## Tb2Se3 (Pnma)
r2SCAN meta-GGA results
highest polar longitudinal frequency: 211 cm-1

## Dy2BaO4 (Pnma)
r2SCAN meta-GGA results
highest polar longitudinal frequency: 580 cm-1

## Sc6Ba5O14 (Cmc21)
r2SCAN meta-GGA results
highest polar longitudinal frequency: 745 cm-1

## Zr2FeNiSb2 (R3m)
r2SCAN meta-GGA results
highest polar longitudinal frequency: 302 cm-1

## köttigite (Zn3(AsO4)2·8H2O)
r2SCAN and r2SCAN+rVV10 results
highest polar longitudinal frequency: 3516 cm-1

## HfCr3GaSe8 (R3m)
r2SCAN and PBEsol+U results
highest polar longitudinal frequency: 286 cm-1

## MgFeC2O6 (P-1)
r2SCAN+U and HSE06 results
highest polar longitudinal frequency: 1598 cm-1

## C3H3LiMnO6 (P213)
r2SCAN+U+rVV10 and HSE06 results
highest polar longitudinal frequency: 2920 cm-1

## Mg3Nb6O11 (P-3m1)
r2SCAN meta-GGA results
highest polar longitudinal frequency: 731 cm-1

## BaAl2Si2O8 (P-3)
r2SCAN meta-GGA results
highest polar longitudinal frequency: 1264 cm-1

## LiClO4·3H2O (P63mc)
r2SCAN and r2SCAN+rVV10 results
highest polar longitudinal frequency: 3753 cm-1

## HgAs2O6 (P-31m)
r2SCAN meta-GGA results
highest polar longitudinal frequency: 751 cm-1